DFT results

Q: What does DFT-PBEsol give for silver replacing copper at the pure edge (1/2)⟨110⟩ dislocation in copper (space group Fm$\bar{3}$m) (b = 1/2⟨110⟩, line direction ⟨112⟩, slip plane (111), defect spacing of 8.7 Å along the line) (remark: the same calculation in r2SCAN missed its lab check)?
A: The defect–dislocation binding energy, positive for attraction is 0.28 eV.

Task: estimate the PBE0-D3(BJ)//ωB97X-D3(BJ) result for gaseous Y(iPr-fmd)2 (name: bis(N,N'-diisopropylformamidinato)yttrium) (remark: not checked against measurements).
Answer: vertical ionisation energy (VIE) 4.42 eV and ionization energy (adiabatic) 3.96 eV

Task: estimate the PBEsol on HSE06 geometries result for interstitial H (charge +1; 5.1 Å into the amorphous SiO2 from the interface; nearest its centre are H at 0.0 Å, O at 1.0 Å and O at 2.3 Å) in a stack of Si(111) with an overlayer of SiO$_{2}$ (remark: atoms' shifts narrowly missed their lab check; one small model of the interface).
Answer: defect-induced O 1s core-level binding-energy shift without final-state effects, for an individual atom 1.0 Å from the defect centre 3.79 eV, defect-induced O 1s core-level binding-energy shift without final-state effects, for an individual atom 2.3 Å from the defect centre 1.09 eV, defect-induced ΔE$_{B}$(Si 2p) (initial state, averaged over 2 atoms 2.3 Å from the defect center) 1.70 eV, defect-induced ΔE$_{B}$(O 1s) (initial state, averaged over 2 atoms 2.5 Å from the defect center) 1.28 eV, defect-induced O 1s core-level binding-energy shift without final-state effects, for an individual atom 3.0 Å from the defect centre 0.80 eV and defect-induced Si 2p core-level binding-energy shift without final-state effects, for an individual atom 3.1 Å from the defect centre 0.76 eV

Q: What does PBE0-D3(BJ)//ωB97X-D3(BJ) give for gaseous RuI(CO)⁺ (triplet, cation of: carbonyliodoruthenium) (remark: the singlet is spin-contaminated, so the true gap is probably about twice this)?
A: The singlet energy relative to the triplet (without ZPE) is 0.25 eV.

Task: estimate the r²SCAN+rVV10 result for 4L-MoS$_{2}$ (AbA BcB AbA BaB) (stacking listed bottom to top, anions in uppercase) (remark: not checked against measurements).
Answer: proportion of the conduction-band-edge state localised in layer 1 from the bottom 0.00 %, proportion of the conduction-band-edge state localised in layer 2 from the bottom 0.00 %, proportion of the conduction-band-edge state localised in layer 3 from the bottom 100 % and proportion of the conduction-band-edge state localised in layer 4 from the bottom 0.00 %

Q: What does PBEsol (partly with r²SCAN force constants) + T-matrix and Boltzmann transport give for the point defect H$_\text{i}$ in zinc-blende aluminium phosphide (charge state +1, free-carrier scattering neglected, defect concentration 1 × 10²⁰ cm⁻³) (remark: the same calculation in r2SCAN missed its lab check on dopants that give free carriers; the defect's scattering is probably a little low; rough, as an atom is too loosely held to be harmonic; rough, as it relaxed to another structure than r2SCAN's; that move may be an artifact of one k-point)?
A: The phonon thermal conductivity at 300 K including only the defect's force-constant perturbation and not its mass is 35.9 W/m·K.

Q: What does harmonic transition-state theory on rev-vdW-DF2 give for *(CH₃)₂NNH₂ → *CH₃N(CH₂)NH₂ + *H over Rh(111) (remark: this method missed its lab check on barriers)?
A: The log₁₀ of the forward rate constant k$_{f}$ (s⁻¹) at 200 °C is 6.5, the log₁₀ of the forward rate constant k$_{f}$ (s⁻¹) at 300 °C is 7.6, the log₁₀ of the forward rate constant k$_{f}$ (s⁻¹) at 400 °C is 8.3, the log10(k$_{rev}$/s⁻¹) at 300 °C, per site at unit coverages is 4.8 and the log10 of the reaction probability per gas-surface collision at 300 °C is 0.0.

Q: What does a collision-limit estimate on CCSD(T)//PBE0-D3(BJ) give for the gas-phase reaction NbCl4(NH2) → NbCl4 + NH2 (remark: not checked against measurements)?
A: The log10 of the upper limit to the high-pressure-limit rate constant (s⁻¹) at 200 °C is -12.2, the log10 of the upper limit to the high-pressure-limit rate constant (s⁻¹) at 300 °C is -6.9 and the log10 of the upper limit to the high-pressure-limit rate constant (s⁻¹) at 400 °C is -3.2.